1. amorphous Ga-Zn oxide (Ga:Zn = 2:1), Ga atom (bonded to 4 O; 3.43 Å from the defect) at an O vacancy (charge 0; the missing O was bonded to 3 Ga; nearest metals Ga at 1.4 Å, Ga at 1.5 Å, Ga at 2.8 Å, Ga at 3.4 Å and Ga at 3.6 Å): HSE06 on r2SCAN geometries (remark: such values missed their lab check; a learned potential made the glass; includes a lasting rearrangement of the glass) ⁷¹Ga quadrupolar coupling constant C_Q -21.3 MHz
2. freestanding (-111)-oriented monoclinic ZrO2 (P21/c) thin film with a thickness of 6 cation layers, each face with 2 H2O taken up, 2 Y-for-Zr substitution plus 1 O vacancy per 44 Å² cell, dopants at the surface: r2SCAN on r2SCAN+rVV10 geometries (remark: the same calculation in r2SCAN+rVV10 missed its lab check) E_seg (vs. film center, negative = favorable) -0.863 eV per Y
3. GeH4 + CF3 → GeH3 + CHF3 (abstraction, gas phase): transition-state theory with Eckart tunneling on CCSD(T)//ωB97X-D3(BJ) (remark: this method's rates of abstraction were about tenfold off measurements; its basis overbinds saddles with such heavy atoms, so the barrier is probably too low) common logarithm of the high-pressure limiting rate coefficient in cm³ molecule⁻¹ s⁻¹ at 100 °C -14.7, common logarithm of the high-pressure limiting rate coefficient in cm³ molecule⁻¹ s⁻¹ at 200 °C -14.1, common logarithm of the high-pressure limiting rate coefficient in cm³ molecule⁻¹ s⁻¹ at 300 °C -13.7, common logarithm of the high-pressure limiting rate coefficient in cm³ molecule⁻¹ s⁻¹ at 400 °C -13.5
4. hexagonal La2O3 (space group P-3m1), Hf on La's site next to interstitial H, charge 0, on the O site with 4 La at 2.37 to 2.45 Å, atom: Hf with 6 O at 2.09 to 2.18 Å, part of the defect: r²SCAN ground-state partial charge on hafnium from Bader analysis 2.59 e
5. HCOOH on bare beta-Si3N4(0001), adsorbed as the whole molecule, 0.67 per square nanometre: r2SCAN+rVV10 (remark: the surface is metastable, as it has a lower form; at best metastable, as a reacted form is lower in r2SCAN+rVV10) deformation energy of the surface 1.06 eV, adsorbate preparation energy 2.26 eV, E_int between the deformed adsorbate and surface -6.15 eV, non-local van der Waals contribution to the adsorption energy -0.25 eV, zero-point energy change upon adsorption (ΔZPE) 0.10 eV, maximum adsorbate vibrational wavenumber (harmonic approximation) 3590 cm-1
6. titanium nitride (space group Fm-3m, cubic), freestanding (100) thin film (t = 1.06 nm), slab of 5 atomic layers, ordered O adlayer (5.6 atoms/nm²) on the top surface: PBEsol on rescaled r2SCAN geometries (remark: not checked against measurements; partly reconstructed from the ideal cut) energy of adsorption per oxygen atom from 1/2 O2, negative when bound, neglecting zero-point vibrations -2.32 eV
7. gas-phase dissociative electron attachment e⁻ + Cu(acac)(thf) → Cu(thf) + acac⁻, acac: acetylacetonato, thf: tetrahydrofuran: PBE0-D3(BJ)//ωB97X-D3(BJ) (remark: not checked against measurements) thermodynamic energy threshold E_thr at 0 K 1.14 eV
8. HZO (space group Pc, monoclinic), Ta–vacancy complex (TaHf–VHf), polar orthorhombic phase, alternating Hf/Zr (001) layers, charge state -3: r²SCAN net Bader charge of one oxygen atom located 3.8 Å from the center of the defect, for the lower-valued of 2 kinds of site there -1.32 e, Bader charge of one O atom 3.8 Å from the defect center (higher value of the 2 types at that distance) -1.21 e, net Bader charge of one hafnium atom located 4.1 Å from the centre of the defect 2.64 e, net Bader charge of one zirconium atom located 4.8 Å from the centre of the defect 2.63 e, net Bader charge of one oxygen atom located 4.9 Å from the centre of the defect -1.31 e
9. La/Cl co-substituted polar orthorhombic Hf0.5Zr0.5O2, La at 6.25% of the cation sublattice and Cl at 3.12% of the anion sublattice, no applied stress, one SQS realization with cell contents Hf15Zr15La2O62Cl2: r2SCAN+rVV10 effective coordination number of oxygen 3.3, average length of bonds to O 2.147 Å, effective coordination number of chlorine 3.3, average length of bonds to Cl 2.549 Å
10. Pca2₁ ZrO2 with 6.25% La on cation sites, compensated by vacancies on 1.56% of O sites, (001) film, +3% biaxial strain, Zr30La2O63 SQS cell, homogeneous polarization switching via Pbcm with O crossing the cation planes: r2SCAN+rVV10 average volume per cation in the transition-state structure 34.86 Å3, calculated E_g (at the transition state) 3.33 eV
11. Bi3SbTe6 (space group R-3m, rhombohedral), Ge dopant on a Te site (GeTe), at the 6c lattice site of an ordered alloy, surrounded by 3 bismuth atoms averaging 3.07 Å from the site: DD-RSH-CAM nearest-neighbour distance d_NN of Ge (neighbour: Te), charge +4 2.76 Å, Ge off-site displacement, q = +4 1.49 Å, nearest-neighbour distance d_NN of Ge (neighbour: Bi), charge -2 2.89 Å, Ge off-site displacement, q = -2 0.27 Å
12. Ge0.875Sn0.125(001) 2×1 surface with spectator H adatoms away from the reaction site, its in-plane lattice fixed to that of Ge (−1.9% strain), reaction Si2H6(g) → SiH3* + SiH3* (dissociative adsorption) at the two atoms of one dimer (bare Ge and bare Ge), surface supercell of 2.56 nm²: r2SCAN+rVV10 (remark: this method missed its lab check on barriers; one random arrangement of the alloy) activation energy from the adsorbed state 0.38 eV, transition state energy with respect to the isolated reactants -0.05 eV, reverse activation energy 1.96 eV, ΔE‡_overall, largest rise from any state to a subsequent one 0.38 eV
13. N-vacancy defect near the interface of pseudomorphically strained Al0.5Ga0.5N on GaN(0001), 1.0 Å into the Al0.5Ga0.5N from interface 1, the Ga face, (0001), of GaN against Al0.5Ga0.5N, total charge +2, reaction: H in the N vacancy → the vacancy + H on a nearby anion: r2SCAN + transition-state theory with a kT/h prefactor (remark: one path at one site in one model; not checked against measurements) log10 of the ZPE-corrected forward rate constant in s⁻¹ at 125 °C -16.4, log10 of the ZPE-corrected forward rate constant in s⁻¹ at 400 °C -4.2
14. single Ge vacancy in the near-interface region of Al2O3 on (001)-oriented Ge, 0.6 Å into the Ge from interface 1, the upper (001) face of Ge against Al2O3, at a site bonded to 2 Ge + 2 O, Fermi level at the VBM of Ge, against Ge: r²SCAN (remark: one site in one model; includes a wider rearrangement of the stack; the carrier is trapped on other atoms nearby; its rebonding leaves an atom further out short of a bond; not converged with the cell's size; not checked against measurements) E_f (q = -1) 1.61 eV
15. amorphous oxide with a metal composition of In:Ga:Zn = 3:2:1, Ga atom (bonded to 5 O; 3.99 Å from the defect) at interstitial H (charge -1; as a hydroxyl; nearest metals Ga at 2.5 Å, In at 2.7 Å, In at 2.9 Å, In at 2.9 Å and In at 3.0 Å): r²SCAN (remark: such values missed their lab check; a learned potential made the glass; it may ionize in a larger cell; metals trap two of the electrons, and in HSE06 such forms are almost never as stable as charge +1; includes a lasting rearrangement of the glass) ⁷¹Ga quadrupolar coupling constant C_Q 17.8 MHz, asymmetry parameter of the nuclear quadrupole interaction 0.64
16. aqueous wet-etch step cleaving the Ti-N bond of TiF3-NHTi(OH)3 with HO2⁻ as an intact O-O-bonded species, TiF3-NHTi(OH)3 representing the oxidised surface of Ti nitride, 3 additional explicit H₂O, etchant at 1 mol L⁻¹, path starting with binding of the new group at the metal center: ωB97M-V/SMD//B3LYP-D4 (remark: this method missed its lab check; includes the metal's uptake of water; the metal may hold too few waters; forms with a further bridge, which can be much lower, were left out) G_rel of intermediate 3 (bond intact, new non-H2O ligand on metal, zero at separated reactants, 25 °C) -167.7 kJ/mol, fourth transition-state free energy with respect to infinitely separated reactants (titanium–nitrogen bond cleavage, 25 °C) -142.7 kJ/mol, ΔG of the product complex vs. separated reactants (25 °C) -219.7 kJ/mol
17. reaction Si3H8* → SiH3SiH2* + SiH3* on Si-terminated PtSi(011) (axes b < a < c) precovered with 6.3 Cl per nm², A = 1.58 nm²: r2SCAN+rVV10//rev-vdW-DF2 (remark: not checked against measurements; the surface itself rearranges) reaction energy relative to isolated adsorbed species, without coadsorbate interactions -0.14 eV
18. elementary step Si3H8* + Cl* → SiH3SiH2SiH2* + HCl* on HfSi(210) with Si termination (b < c < a setting): harmonic transition-state theory on r2SCAN+rVV10//rev-vdW-DF2 (remark: the same calculation in rev-vdW-DF2 missed its lab check on barriers; an adsorbate has partly split; a reactant or product has no intact minimum) log10 k_fwd (s⁻¹ per site, unit coverages) at 200 °C -8.3, log10 k_fwd (s⁻¹ per site, unit coverages) at 300 °C -4.4, log10 k_fwd (s⁻¹ per site, unit coverages) at 400 °C -1.7
19. Zr_Rh defect 1.8 Å below the Rh(100) surface: rev-vdW-DF2 (remark: this method missed its lab check on pure metals) Zr_Rh defect formation energy with chemical potentials from solid Zr and solid Rh -2.45 eV, impurity segregation energy, E(this site) − E(same site type 3.7 Å deep) -0.45 eV
20. amorphous In-Zn oxide (In:Zn = 1:1), H atom (of a hydroxyl; nearest O at 0.980 and 1.82 Å; its O has Zn at 1.93 Å (which has 4 O), Zn at 1.94 Å (4 O)) at interstitial H (charge -1; as a hydroxyl; nearest metals Zn at 2.5 Å, Zn at 2.6 Å, Zn at 2.7 Å, In at 2.9 Å and Zn at 3.2 Å): LAK on r2SCAN geometries (remark: such values missed their lab check, which had only other elements; a learned potential made the glass; it may ionize in a larger cell; metals trap two of the electrons, and in HSE06 such forms are almost never as stable as charge +1) quadrupolar coupling C_Q(²H) 0.243 MHz, asymmetry parameter of the nuclear quadrupole interaction 0.08
21. Ge atom inserted into amorphous AlN, 0 charge state, average over supercells: r²SCAN (remark: a learned potential made the glass) atoms-in-molecules charge of Ge at the migration TS -0.30 e, net spin moment at the migration saddle point 0.0 μB, Ge nearest-neighbor distance at the top of the migration barrier 1.91 Å, strain energy of the glass at the transition state of migration 6.19 eV
22. an O vacancy near the interface of GeO2 on Ge(001), 1.9 Å into the amorphous GeO2 from interface 1, total charge 0, reaction: Ge-Ge + H2O → Ge-OH + H-Ge: HISS + transition-state theory with a kT/h prefactor (remark: one path at one site in one model; may include a change elsewhere in the stack; more than one step, with one saddle converged; not checked against measurements) log10 of the ZPE-corrected forward rate constant in s⁻¹ at 125 °C -10.9, log10 of the ZPE-corrected forward rate constant in s⁻¹ at 400 °C -1.0
23. a-Ga-Zn-O (cation ratio Ga:Zn = 5:1), Ga atom (bonded to 4 O; 2.40 Å from the defect) at interstitial H (charge +1; as a hydroxyl; nearest metals Ga at 2.4 Å, Zn at 2.5 Å, Ga at 3.0 Å, Ga at 3.1 Å and Ga at 3.2 Å): LAK on r2SCAN geometries (remark: such values missed their lab check; a learned potential made the glass) ⁷¹Ga quadrupolar coupling constant C_Q 12.5 MHz
24. ScI3 adsorbed on (111)-oriented, Al/Sc-terminated Al3Sc after predeposition of 16.4 Al atoms per nm², A = 1.16 nm²: rev-vdW-DF2 (remark: this method missed its lab check on clean surfaces; the surface itself rearranges) adsorption energy E_ads (negative = bound) -3.23 eV, change in E_ads with respect to the pristine surface (positive = less strongly bound) 0.37 eV